First-principles data

formula	space group	case	measured	method	remark	result
cubic TiTaSi	F4̄3m	-	-	LDA (VWN)	-	DOS within ~0.2 eV of EF 1.530 states/eV per atom; avg. Fermi velocity vF 2.454 10⁵ m/s; spin polarisation near the Fermi level -24.27 %; maximum local spin moment 0.702 μ_B
hexagonal NbTi₆Sc	P6̄m2	[11̄00], [0001] shear strain component = +3%	-	DFT (PBE)	-	DOS within ~0.2 eV of EF 1.120 states/eV per atom
NbZrHfSe₆	-	2D form, under an in-plane biaxial strain of +1.5%	-	DFT (PBE)	doubtful	DOS within ~0.2 eV of EF 0.555 states/eV per atom
tetragonal NiCoCaAs₂	I4̄m2	(110)-plane biaxial strain: -2%	-	DFT (PBEsol)	-	DOS within ~0.2 eV of EF 0.735 states/eV per atom; spin polarisation near the Fermi level -24.39 %; maximum local spin moment 0.536 μ_B; E_strain 3.747 meV/atom; avg. in-plane stress (+ = tension) -2.006 GPa
orthorhombic In₃Ag₃Sb₂	Pmm2	at 4 gigapascals	-	WC	-	DOS within ~0.2 eV of EF 0.395 states/eV per atom
orthorhombic AlIn₂N₂Sb	Imm2	-	-	PBE+D3	-	DOS within ~0.2 eV of EF 0.241 states/eV per atom
orthorhombic WTaSi₄	Cmmm	keeping the VWSi₄ lattice	-	r2SCAN+rVV10	-	DOS within ~0.2 eV of EF 0.212 states/eV per atom
monoclinic VTa₄TiC₄	C2/m	(001)-plane biaxial strain: +2%	-	DFT (r2SCAN)	-	DOS within ~0.2 eV of EF 0.276 states/eV per atom
cubic FeLaO₃	Pm3̄m	-	FeLaO3 (Pnma): ordered moment 4.6 μB (for Fe)	RPBE	-	DOS within ~0.2 eV of EF 0.482 states/eV per atom; spin polarisation near the Fermi level -63.84 %; maximum local spin moment 2.444 μ_B
orthorhombic SnCdZn₃Ag₃	Pmm2	-	-	DFT (PBE)	doubtful	DOS within ~0.2 eV of EF 0.277 states/eV per atom
trigonal CrMoW₂N₄	P3m1	(101̄0)-plane biaxial strain: +2%	-	revTPSS	doubtful	DOS within ~0.2 eV of EF 0.470 states/eV per atom
orthorhombic NiCd₃S₄	Amm2	-	-	DFT (PBEsol)	-	DOS within ~0.2 eV of EF 0.431 states/eV per atom; spin polarisation near the Fermi level -56.13 %; maximum local spin moment 1.191 μ_B
tetragonal ordered Hf₀.₅Ti₀.₅N	P4/mmm	-	-	DFT (r2SCAN)	-	DOS within ~0.2 eV of EF 0.397 states/eV per atom; avg. Fermi velocity vF 7.606 10⁵ m/s
tetragonal RuZrSr₂O₆	P4/mmm	at 4 gigapascals	-	RPBE	doubtful	DOS within ~0.2 eV of EF 0.291 states/eV per atom; maximum local spin moment 1.282 μ_B
cubic Ga₄C	P4̄3m	at 6 gigapascals	-	DFT (LDA)	-	DOS within ~0.2 eV of EF 0.304 states/eV per atom
monoclinic Ru₂Pt₂GeSi₃	Pm	-	-	PW91	doubtful	DOS within ~0.2 eV of EF 0.114 states/eV per atom
Hf2ZrV	Imm2	-0.5% biaxial strain in the (001) plane	-	DFT (PBE)	-	DOS within ~0.2 eV of EF 1.363 states/eV per atom; avg. Fermi velocity vF 2.242 10⁵ m/s; spin polarisation near the Fermi level -32.27 %; maximum local spin moment 1.377 μ_B; E_strain 0.303 meV/atom; avg. in-plane stress (+ = tension) -0.376 GPa
monoclinic Bi₄N₃F₃	C2/m	-	-	PBE+rVV10L	doubtful	DOS within ~0.2 eV of EF 0.024 states/eV per atom
monoclinic CuF₂	-	-	-	DFT (LDA)	not the ground state; doubtful	DOS within ~0.2 eV of EF 0.446 states/eV per atom; spin polarisation near the Fermi level -49.68 %
PdNi3Ge4	Pm	+3% uniaxial strain along [010], other dimensions held	-	optB88-vdW	-	DOS within ~0.2 eV of EF 0.358 states/eV per atom
Pt3PdSi4	Pm	-	-	DFT (PBE)	-	DOS within ~0.2 eV of EF 0.247 states/eV per atom
tetragonal TaTiPb₂O₆	P4/mmm	-	-	rSCAN	-	DOS within ~0.2 eV of EF 0.291 states/eV per atom
L21 InAg₂La	-	-	-	DFT (LDA)	-	DOS within ~0.2 eV of EF 0.422 states/eV per atom; avg. Fermi velocity vF 6.146 10⁵ m/s
hexagonal Pd₅Ca	P6/mmm	[112̄0], [0001] shear strain component = +0.75%	-	DFT (PBE)	-	DOS within ~0.2 eV of EF 0.848 states/eV per atom
CoBr2	-	sheet, +0.8% uniaxial strain along a shortest lattice vector	-	WC	-	DOS within ~0.2 eV of EF 1.649 states/eV per atom; spin polarisation near the Fermi level -84.30 %; maximum local spin moment 2.388 μ_B
tetragonal MgReSbBi	I4/mmm	at 3 gigapascals	-	AM05	-	DOS within ~0.2 eV of EF 0.784 states/eV per atom
NbSe₂	-	2D form, under an in-plane biaxial strain of +1.2%	-	DFT (r2SCAN)	-	DOS within ~0.2 eV of EF 0.931 states/eV per atom; E_strain 3.702 meV/atom; mean in-plane 2D stress (positive = tensile) 1.494 N/m
Li2PdAl	F-43m	-	-	DFT (PBEsol)	doubtful	DOS within ~0.2 eV of EF 1.232 states/eV per atom; avg. Fermi velocity vF 1.754 10⁵ m/s; orientationally averaged unscreened plasma frequency 3.429 eV; bulk resistivity × MFP, directional mean 9.334 10⁻¹⁶ Ω m²
monoclinic Se	C2/m	at 1.5 gigapascals	-	DFT (r2SCAN)	doubtful	DOS within ~0.2 eV of EF 0.113 states/eV per atom
NiSi	P63/mmc	started as NiAs type	-	DFT (PBEsol)	-	DOS within ~0.2 eV of EF 0.422 states/eV per atom; ΔE relative to P213 20.96 meV/atom
trigonal WHfN₂	P3m1	keeping the TiWN₂ lattice	-	rSCAN	-	DOS within ~0.2 eV of EF 0.206 states/eV per atom; avg. Fermi velocity vF 2.562 10⁵ m/s
monoclinic W₂NbCN₂	C2	-	-	DFT (PBEsol)	-	DOS within ~0.2 eV of EF 0.299 states/eV per atom